Computed values

3C-SiC (F-43m) with Tl on 3.12% of the C sites (1.5×10²¹ cm⁻³) (periodic array of neutral dopants, at the undoped r2SCAN lattice, no spin-orbit coupling) was studied in HSE06 on r2SCAN geometries (remark: not checked against measurements), where its computed mean energy of the lowest majority-spin Tl p level in the gap (above the valence band edge) equals 1.32 eV, its computed bottom of the lowest majority-spin Tl p level in the gap (above the valence band edge) equals 1.32 eV, its computed top of the lowest majority-spin Tl p level in the gap (above the valence band edge) equals 1.32 eV, its filling of the lowest majority-spin Tl p level in the gap equals 100 % and its share on Tl of the lowest majority-spin Tl p level in the gap equals 32 %.